Simulation summary

We ran HSE12s on the AgCu5Zn4(101) surface (space group P4/mmm) (slab thickness = 8.6 Å) and found that its calculated band gap is 0.00 eV.
We ran HISS on Zr16Zn15Cu (space group Fm-3m) and found that its near-Fermi-level density of states (DOS, window half-width ≈ 0.4 eV) is 0.341 states/eV per atom.